Calculated properties

crystal, space group, functional, result
YMgCuAu, "F-43m, no. 216", r2SCAN meta-GGA, volume 19.4 Å³/atom
Rh7Ir2, "P-31m, no. 162", r2SCAN meta-GGA, resistivity times mean free path along worst axis 4.75 ×10⁻¹⁶ Ω m²
AgTi(SO4)2, "C2/m, no. 12", r²SCAN+U, nearest neighbours (S–O) 1.44 Å; nearest neighbours (Ti–O) 2.01 Å; nearest neighbours (Ag–O) 2.38 Å
Zr4Mo2In3C3, "C2/c, no. 15", r2SCAN meta-GGA, "electrons per atom (filled shells, In 5p) 2.2; band centre from the Fermi level (filled shells, In 5p) -3.02 eV; electrons per atom (filled shells, C 2p) 3.2; band centre from the Fermi level (filled shells, C 2p) -4.25 eV"